the reaction cyclo[CCH2CH2CHCHCH2CHCH]* + O* → cyclo[CCH2CH2CHCCH2CHCH]* + OH* on Rh(100) was studied in r²SCAN+rVV10//rev-vdW-DF2 (remark: the same calculation in rev-vdW-DF2 missed its lab check), where its activation energy relative to the separately adsorbed reactants equals 1.24 eV.